DFT results

Task: estimate the hybrid DFT (HSE06) result for trigonal Sn2CdBr6 (P-31m, No. 162).
Answer: theoretical min. direct gap 2.999 eV